Calculated properties

DD-RSH-CAM gives vanadium (V, which isn't a vacancy) on Ga's site in GaAl7N8 [Cm] (an ordered alloy) a distance from the V atom to its nearest neighbour, N (charge -1) of 2.07 Å and a displacement of the V atom from the lattice site (charge -1) of 0.06 Å.